Computed values

According to r2SCAN+rVV10, an isolated slab with 6 metal-atom layers built from bulk ferroelectric Pca21 Hf$_{0.5}$Zr$_{0.5}$O$_{2}$ in the (101) orientation (polar axis [001], Hf planes alternating with Zr planes, adsorbed F⁻ (positive face) and F on O sites (negative face), each at a coverage of 1 per 37 Å²) (remark: not checked against measurements) has a mean cation Bader charge in cation layer 1 (counted from the polarization's positive face) of 2.63 e, a mean cation Bader charge in cation layer 2 (counted from the polarization's positive face) of 2.66 e, a mean cation Bader charge in cation layer 3 (counted from the polarization's positive face) of 2.67 e, a mean cation Bader charge in cation layer 4 (counted from the polarization's positive face) of 2.67 e, a mean cation Bader charge in cation layer 5 (counted from the polarization's positive face) of 2.67 e and a mean cation Bader charge in cation layer 6 (counted from the polarization's positive face) of 2.62 e.
According to HSE06 on r2SCAN geometries, an O atom (of a hydroxyl; neighbours Zn at 1.90 Å (which has 4 O), In at 2.12 Å (5 O); H at 0.992 Å; 0.99 Å from the defect) at interstitial H (charge -1; as a hydroxyl; nearest metals Zn at 2.5 Å, In at 2.7 Å, In at 2.7 Å, Ga at 2.9 Å and Ga at 3.6 Å) in amorphous InGaZnO4 of low density (4.75 g/cm³) (remark: such values missed their lab check; a learned potential made the glass; it may ionize in a larger cell; metals trap two of the electrons, and in HSE06 such forms are almost never as stable as charge +1) has a quadrupole coupling C_Q of ¹⁷O of 6.59 MHz and a field-gradient asymmetry η of 0.64.
At the optB88-vdW//rev-vdW-DF2 level, the elementary step CH$_{2}$CH(O)CHCH* + * → CH$_{2}$CHO* + C$_{2}$H$_{2}$* on Mo(110) (remark: the same calculation in rev-vdW-DF2 missed its lab check; the barrier may be too low, as DFT didn't follow the whole path) shows an activation barrier from the adsorbed reactant of 0.34 eV.
According to LDA, rutile TiO2 with 1 Al for Ti and 1 F for O in 8 formula units (lowest arrangement found, (110) film at +2% biaxial strain, space group P1, the ideal rutile cell's axes a ≤ b) (remark: not checked against measurements; the cell is polar, so this may be a frozen ferroelectric's response; undoped rutile TiO2 comes out much too soft; includes local shifts around the defects) has an ionic polarization from formal charges of 1.6 μC/cm².
At the rev-vdW-DF2//r2SCAN+rVV10 level, the reaction O-H* + MoF6 → O-MoF5* + HF on β-Si$_{3}$N$_{4}$(0001) with surface group densities of 6.0 nm⁻² (OH) and 6.0 nm⁻² (NH) (lateral cell area: 1.50 nm²) (remark: r2SCAN+rVV10 missed its lab check on barriers; includes a surface proton's move; the slab has a lower form) shows an activation barrier (from the adsorbed state) of 1.02 eV.
According to r2SCAN, Cl$_{C}$–H$_{i}$ in 4H-carborundum in #186 (4H polytype, charge +1, C1 symmetry, local vibrational mode: the 2nd highest of 3, a bend or wag of H across its bond to Si) has a harmonic wavenumber of 1401 cm-1 and a harmonic wavenumber (D in place of the defect's H) of 1040 cm-1.
According to r2SCAN ΔSCF on r2SCAN+rVV10 geometries, a C atom (in C5H7O2; bonded to O and 2 C; one of 2 alike) of reacted acetylacetone (enol) (split into C5H7O2 (on Hf) and H (on O)) on hydroxylated monoclinic HfO$_{2}$($\bar{1}$11) surface (2.3 terminal OH/nm², 2.3 bridging OH/nm²) (areal coverage of 0.76 per square nanometer) (remark: not checked against measurements; other products may be lower; less sure, as electrons probably drifted into a level that the hole pulls down) has a core-level C 1s binding-energy shift (relative to C bonded to O and 2 C in gaseous Hacac, 1.31, 1.38 and 1.49 Å from its heavy neighbours) of -0.62 eV and a final-state (screening) part of the C 1s shift (relative to C bonded to O and 2 C in gaseous Hacac, 1.31, 1.38 and 1.49 Å from its heavy neighbours) of -1.35 eV.
At the PBE0-D3(BJ)//ωB97X-D3(BJ) level, the gas-phase reaction CH3CH2OH + cyclo[CH2SiH2CH2SiH2] → CH3CH2OSiH2CH2SiH2CH3 (second reactant: a molecular model of a carbosilane ring of two Si; surface modeled: a low-k organosilicate) (remark: not checked against measurements) shows an activation enthalpy at 298 K (from separated reactants, singlet path) of 100.3 kJ/mol.
At the ωB97X-D3(BJ) level, gaseous InHMe⁺ (singlet, cation of: hydrido(methyl)indium) shows a Hirshfeld charge on the In atom of 0.99 e, a Hirshfeld charge on the lone H on the central In of -0.03 e and a Hirshfeld charge on the methyl ligand of 0.04 e.
At the r2SCAN level, an O atom (bonded to 1 In and 2 Ga at 1.85 to 2.16 Å) in amorphous In-Ga-Zn oxide (In:Ga:Zn = 2:2:1) (defect-free, quenched sample 2) (remark: such values missed their lab check; a learned potential made the glass) shows a quadrupole coupling C_Q of ¹⁷O of 5.43 MHz and a field-gradient asymmetry η of 0.16.
According to CCSD(T)//ωB97X-D3(BJ), the gas-phase dissociation PtBr(CO) → PtBr + CO (remark: not checked against measurements) has a bond dissociation energy at 0 K of 2.51 eV.
At the r2SCAN level, a Ge$_{Ni}$ center in Ni$_{2}$Si (dinickel silicide) in #62 (4c Ni position, closest atom Si at 2.29 Å) (remark: not checked against measurements) shows a formation energy relative to that of Ge's most stable site (extreme Ni-rich limit, where a native defect costs no energy) of 3.61 eV, a formation energy relative to that of Ge's most stable site (extreme Si-rich limit, where a native defect costs no energy) of 0.25 eV and a formation energy relative to that of Ge's most stable site (chemical potentials midway between their two extremes) of 1.93 eV.
According to r2SCAN on r2SCAN+rVV10 geometries, a surface Si atom (bonded to 3 Si, and to Si of the adsorbate; 0.3 Å below the adsorbate-free surface's top heavy atom) beside reacted trisilylamine (split into H8NSi3 (on Si) and H (on Si)) on p(2×2) asymmetric-dimer reconstruction of clean Si(100) (areal coverage of 0.85 per square nanometer) (remark: other products may be lower) has a Bader charge of Si (ground state) of 0.12 e and a Bader charge of Si (with the core hole, counting its charge) of -1.51 e.
According to rev-vdW-DF2, the surface reaction SiH$_{2}$CH$_{2}$CHCH$_{2}$(a) → CH$_{2}$CHCH$_{2}$(a) + SiH$_{2}$(a) over Si-terminated IrSi(011) (axes b < a < c) (remark: this method missed its lab check) has an activation barrier from the adsorbed reactant of 0.71 eV.
According to HSE06 ΔSCF on r2SCAN+rVV10 geometries, a Cl atom (in Cl2HSi; bonded to Si) of reacted SiHCl3 (split into Cl2HSi (on O and Zr) and Cl (on Zr)) on hydroxylated monoclinic ZrO$_{2}$ ($\bar{1}$11) facet with 4.5 μ-OH groups per nm² (areal coverage of 0.75 per square nanometer) (remark: not checked against measurements; other products may be lower) has a core-level Cl 2p3/2 binding-energy shift (relative to Cl bonded to Si in gaseous SiHCl3) of -3.46 eV.
According to rev-vdW-DF2, Ni(CO)$_{4}$ on clean NiSi(010) (Pnma setting, b the shortest axis) (adsorbed as the whole molecule, 0.89 per square nanometre) (remark: not checked against measurements; may include a relaxation of the slab itself; partly dissociated, with a bond stretched by over 18%; the thin slab distorts; the surface is metastable, as it has a lower form; at best metastable, as a reacted form is lower in r2SCAN+rVV10) has an adsorption energy (negative if bound) of -1.51 eV.
According to r2SCAN+rVV10, Y,Si-codoped polar orthorhombic (Pca2_1) ZrO$_{2}$ with Y on 6.25% and Si on 3.12% of the cation sites and compensating vacancies on 1.56% of the O sites (0 GPa, one Zr$_{29}$Y$_{2}$SiO$_{63}$ quasirandom supercell, spatially uniform +P to −P switching, cross-plane oxygen motion through Pbcm) (remark: this method missed its lab check; real films switch at far lower fields) has an intrinsic coercive field from the path's steepest slope (forward) of 16.5 MV/cm and an intrinsic coercive field from the path's steepest slope (backward) of 17.6 MV/cm.
At the r2SCAN+rVV10 + harmonic transition-state theory on rescaled r2SCAN geometries and vibrations level, N$_{i}$ diffusion in TiAl (titanium monoaluminide) in #123 (fastest diffusion direction, in the (001) plane, p(NH$_{3}$) = p(H$_{2}$) = 1 bar, assuming a dilute solution and no compound formation) (remark: not checked against measurements; run without spin, though r2SCAN would give the crystal moments; reaching this path from the most stable site may cost more; beyond the dilute limit, so only a formal value) shows a log10 of the permeability in atoms/(m s) (100 °C) of 17.8, a log10 of the permeability in atoms/(m s) (400 °C) of 20.4 and a log10 of the permeability in atoms/(m s) (800 °C) of 21.8.
At the r2SCAN ΔSCF level, an O atom (neighbours Ga at 1.87 Å (which has 4 O), Zn at 1.97 Å (4 O), Zn at 2.02 Å (4 O), Zn at 2.05 Å (4 O); 3.07 Å from the defect) at an O vacancy holding one H (charge +1; as H on metal; the missing O was bonded to 4 Zn; nearest metals Zn at 1.8 Å, Zn at 2.0 Å, Zn at 2.5 Å, Zn at 3.0 Å and Ga at 3.0 Å) in a-GaZnO (Ga:Zn = 1:2) (remark: not checked against measurements; a learned potential made the glass; without the cell's charged background, about 0.2 eV higher per unit of positive charge) shows a core-level O 1s binding-energy shift (relative to its element's mean in the defect-free film) of 0.48 eV.
At the r2SCAN on r2SCAN+rVV10 geometries level, a surface O atom (bonded to 2 Al; 1.2 Å below the surface's top heavy atom; one of 4 alike) of bare amorphous Al2O3 (remark: one small patch, and a learned potential made the glass) shows a Bader charge of O (ground state) of -1.62 e, a Bader charge of O (with the core hole, counting its charge) of -0.88 e and a range of the initial-state O 1s shifts over the like atoms (highest less lowest) of 0.75 eV.
At the r2SCAN-D4//ωB97X-D3(BJ) level, electron-impact ion-pair formation of B⁺ and Cl⁻ from gas-phase BCl (remark: not checked against measurements) shows a thermochemical threshold energy at 0 K of 10.45 eV.
At the r2SCAN level, polar orthorhombic Hf$_{0.5}$Zr$_{0.5}$O$_{2}$ (space group 29) with cation-site Al at 6.25% and compensating O vacancies on 1.56% of the O sublattice ((111) film, -1% biaxial strain, one Hf$_{15}$Zr$_{15}$Al$_{2}$O$_{63}$ SQS) (remark: not checked against measurements) shows a lattice constant a of 5.243 Å, a lattice constant b of 5.021 Å and a lattice constant c of 5.044 Å.
At the HSE06 level, an N dangling bond bonded to three Ga, close to the interface of Si$_{3}$N$_{4}$ on polar Al$_{0.25}$Ga$_{0.75}$N faces (0.9 Å into the Al0.25Ga0.75N from interface 2, the N face, (000-1), of Al0.25Ga0.75N against Si3N4, total charge 0, reaction: N-H + H′2 → N-H′ + HH′) (remark: one path at one site in one model; an end point may not be fully relaxed; the path dips below its end; not checked against measurements) shows a reaction energy (final less initial state) of 0.00 eV.
According to RPBE//rev-vdW-DF2, PF$_{2}$ adsorbed on the Si-terminated CoSi$_{2}$(111) surface (remark: the same calculation in rev-vdW-DF2 missed its lab check) has a formation energy (against HF(g), PH3(g) and H2(g)) of -0.73 eV.